{"formula": "PtF6–purge–SiH3CH3–purge sequence for thermal ALD of PtSi on the Si-terminated PtSi(011) substrate (lattice constants b < a < c)", "case": "doses: 10 Pa for 2 s then 100 Pa for 10 s, with 5 s purges", "xc": "a mean-field microkinetic model on RPBE//rev-vdW-DF2 (worse than guessing on published processes)", "remark": "this model missed its lab check; some by-products' volatility is assumed; saturation is unsure, as dense layers rebuild the surface; no growth of PtSi, with solid PtF4 favoured; that may be false, as this functional puts deposition too far uphill", "net Pt growth per cycle at 100 °C [atoms/nm²]": 0.00, "net Si growth per cycle at 100 °C [atoms/nm²]": 0.00}
{"formula": "cubic BAs", "case": "N_As, neutral, 1e20 defects/cm³", "xc": "r2SCAN + T-matrix and Boltzmann transport", "remark": "this method missed its lab check", "average phonon-defect scattering rate at 1.5 THz due to force-constant changes only [ns⁻¹]": 0.028, "average phonon-defect scattering rate at 2 THz due to force-constant changes only [ns⁻¹]": 0.089, "average phonon-defect scattering rate at 3 THz due to force-constant changes only [ns⁻¹]": 0.63, "average phonon-defect scattering rate at 4 THz due to force-constant changes only [ns⁻¹]": 3.3, "average phonon-defect scattering rate at 6 THz due to force-constant changes only [ns⁻¹]": 32, "average phonon-defect scattering rate at 8 THz due to force-constant changes only [ns⁻¹]": 76}
{"formula": "gas-phase dissociative ionization e⁻ + CuEt → Cu + C2H5⁺ + 2 e⁻", "xc": "CCSD(T)//ωB97X-D3(BJ)", "remark": "not checked against measurements", "Eth (thermochemical, 0 K) [eV]": 10.41}
{"formula": "clean Cu(111)", "case": "reaction imidazole → N2C3H3* + H* (by N-H scission), 0.88 nm² cell", "xc": "rev-vdW-DF2//r2SCAN+rVV10", "remark": "not checked against measurements", "energy of the adsorbed products relative to the separated reactants, with surface annealing [eV]": -0.17}